First-principles data

CoCu [P2/m], (001) surface, 18.2 Å film by r²SCAN => magnetic moment per atom 0.89 μB per atom